[r²SCAN] amorphous Ga-Zn oxide (Ga:Zn = 2:1), Ga atom (bonded to 4 O; 3.50 Å from the defect) at an O vacancy with one H 3.5 Å away (charge -1; as H on metal; the missing O was bonded to 2 Ga and 1 Zn; the metals nearest to the vacant site are Ga at 1.3 Å, Ga at 1.8 Å, Zn at 2.1 Å, Ga at 3.2 Å and Ga at 3.5 Å) (remark: not checked against measurements; a learned potential made the glass; metals trap two of the electrons; without the cell's charged background, about 0.2 eV higher per unit of positive charge; with the core hole its sign may differ): initial-state Ga 1s binding energy relative to the average for gallium in the defect-free film = 0.17 eV, initial-state contribution to the Ga 1s binding energy shift, referenced to the same atom with no defect present = -0.05 eV